crystal; symmetry; method; result
V-Mn-Ga compound V6MnGa; Amm2; r2SCAN; volume 13 Å³ per atom
Ti-Zn-In compound Ti5ZnIn4; P4/mmm; r2SCAN; "elastic constant (C11) 182 GPa; elastic constant (C12) 57.0 GPa; elastic constant (C13) 65.8 GPa; elastic constant (C33) 167 GPa; elastic constant (C44) 85.3 GPa; elastic constant (C66) 44.9 GPa"
La-Pd-Cu compound LaPdCu; P-6m2; r2SCAN; "states at the Fermi level per eV per atom of its element (La 5d) 1.00; states at the Fermi level per eV per atom of its element (La 4f) 0.082; states at the Fermi level per eV per atom of its element (Pd 4d) 0.15; states at the Fermi level per eV per atom of its element (Cu 3d) 0.081"
Nb5B6; Cmmm; r2SCAN; "colour CIELAB (L*) 77; colour CIELAB (a*) 1; colour CIELAB (b*) 4; colour CIELAB (C*) 4"
Pt3ZnSi5; C2/c; r2SCAN; "mean Bader basin volume (Pt) 23.1 Å³; mean Bader basin volume (Zn) 11.8 Å³; mean Bader basin volume (Si) 12.5 Å³"
cesium lead manganese chloride CsPbMnCl6; P1; r2SCAN+U+rVV10; magnetisation 0.19 T
RbIBr; I4/mmm; r2SCAN+rVV10; "quadrupole coupling size (I) 1931 MHz; highest NQR line (I) 579 MHz; field gradient Vzz (Br) 16.2 ×10²¹ V/m²; field gradient's asymmetry (Br) 0.00; quadrupole coupling size (Br) 121 MHz; highest NQR line (Br) 60.5 MHz"
Ru-Pd-Ga compound Ru3PdGa4; Pmmm; r2SCAN; volume 14 Å³ per atom